Crystal  Symmetry  Case  Method  Remark  Result
3C-carborundum  #216  interstitial cobalt atom, -1 charge state, excluding phonon scattering by free carriers  r2SCAN + T-matrix and Boltzmann transport  this method missed its lab check on dopants that give free carriers; the defect's scattering is probably a little low; may not be converged in the phonon mesh  defect concentration at which κ_latt(300 K) is 10% below its defect-free value 3.2e+18 cm⁻³; defect concentration at which κ_latt(300 K) is 50% below its defect-free value 7.6e+19 cm⁻³
aluminium nitride (AlN)  -  palladium at the aluminum position, -3 charge state, 1 × 10²⁰ defects per cm³, at 300 K within the relaxation time approximation, excluding scattering by free carriers  HSE06 (partly with r2SCAN force constants) + T-matrix and Boltzmann transport  the same calculation in r2SCAN missed its lab check on dopants that give free carriers; the defect's scattering is probably a little low; from a small supercell, whose images affect the defect strongly; rough, as an atom is too loosely held to be harmonic  phonon frequency f_50 at 50% of the accumulated κ_ph 4.5 THz; phonon mean free path (MFP) at which cumulative κ reaches 50% of the total 110 nm
Ge(111), with one H on each top Ge atom  -  etch step (*Ge)GeH2F + HF(g) → *GeH + GeH2F2(g) (HF breaking the last Ge-Ge back bond), 1.25 nm² cell  RPBE//r2SCAN+rVV10  not checked against measurements  adsorption energy E_ads before reaction (negative = exothermic) -0.14 eV; ΣE(isolated products) − ΣE(isolated reactants) -0.27 eV; ΔE_rxn from isolated reactants to adsorbed products (before desorption) -0.10 eV; desorption energy of the gas-phase product -0.16 eV
Si-H cleavage step SiH3-H + HF + H3O⁺ in water  -  with 3 extra waters treated explicitly, 1 mol L⁻¹ preassembled etchant, direct pathway involving no adduct  ωB97M-V/SMD//B3LYP-D4  this method missed its lab check  ΔG of the reactant complex vs. separated reactants (25 °C) 29.2 kJ/mol; relative Gibbs free energy of the TS for Si–F formation, Si–H cleavage and 3 H transfers at 25 °C (separated reactants = 0) 96.2 kJ/mol; Gibbs energy ΔG of the post-reactive complex relative to the reactants at infinite separation (25 °C) -51.9 kJ/mol
a-InZnO (In:Zn = 1:2)  -  O atom (bonded to 1 In and 3 Zn; 3.33 Å from the defect) at an O vacancy (charge 0; the missing O was bonded to 3 In and 2 Zn; nearest metals Zn at 1.6 Å, In at 1.9 Å, In at 2.4 Å, Zn at 2.4 Å and In at 2.7 Å)  LAK on r2SCAN geometries  such values missed their lab check; a learned potential made the glass; includes a lasting rearrangement of the glass  C_Q (e²qQ/h) of ¹⁷O -1.04 MHz
polar o-phase (Pca21) Hf0.5Zr0.5O2 (010) film with 3 layers of metal ions and vacuum on both sides  -  polar axis along c, alternating Hf and Zr planes, clean surfaces  r2SCAN+rVV10  not checked against measurements; it may have no barrier to the lower form; only metastable  magnitude of the lateral cation–anion polar displacement at the film's mid-thickness 0.231 Å; magnitude of the out-of-plane cation off-centering relative to the anions at the slab center 0.016 Å
a-GaZnO (Ga:Zn = 1:2)  -  Ga atom (bonded to 6 O; 2.79 Å from the defect) at interstitial H (charge +1; as a hydroxyl; nearest metals Ga at 2.5 Å, Zn at 2.6 Å, Zn at 2.7 Å, Ga at 2.8 Å and Zn at 3.0 Å)  LAK on r2SCAN geometries  such values missed their lab check; a learned potential made the glass; includes a lasting rearrangement of the glass  NQCC C_Q for Ga-71 9.2 MHz
Si2N2O  Cmc21  N on O's site next to N on O's site, charge -1, spin 1/2, about Cs symmetry, nucleus: N with 3 Si at 1.72 to 1.73 Å, 2.76 Å from the atom with the most spin, mean of 2 alike  r2SCAN on HSE06 geometries  this charge is never the stable one  ¹⁴N nuclear quadrupole coupling constant -1.90 MHz; net unpaired spin inside the atomic Voronoi polyhedron 0.033 electrons